## HfO2 on InGa3Zn2O8 (both amorphous), In atom (bonded to 4 O at 2.02 to 2.15 Å; 2.9 Å from the defect's centre; 2.5 Å into the amorphous InGa3Zn2O8 from the interface) at an O vacancy with added N (charge +4; spin moment 1 μB; at the interface) in a stack
PBEsol ΔSCF on HSE06 geometries results
remark: atoms' shifts narrowly missed their lab check; one small model of the interface; includes a wider rearrangement of the stack; atoms move off their sites
In 3d binding-energy shift excluding final-state screening, vs. the same atom with no defect: 0.64 eV
In 3d chemical shift due to final-state effects, relative to the same atom in the defect-free system: 0.02 eV